Calculated properties

DD-PBE0 on HSE06 geometries gives the V_B–O_N complex in zinc-blende BN (charge 0, spin 1, about C3v symmetry, nucleus: N with 4 B at 1.56 to 1.58 Å, 2.46 Å from the atom with the most spin, mean of 6 alike) an isotropic hyperfine parameter A_iso of ¹⁴N of 3.04 MHz, a ¹⁴N dipolar HFCC A_dip (A∥ = A_iso + 2A_dip) of 1.14 MHz, a ¹⁴N quadrupole coupling constant e²qQ/h of 0.18 MHz and a N↑ − N↓ in the atom's Voronoi cell of 0.035 electrons.
HISS gives C on O's site near the interface of amorphous Al2O3 on β-Ga2O3(-201) (depth 0.8 Å in β-Ga2O3 (from interface 1)) (remark: one site in one model; the same calculation in HSE06 missed its lab check) an E(0/-1) − EV(β-Ga2O3) of 4.35 eV.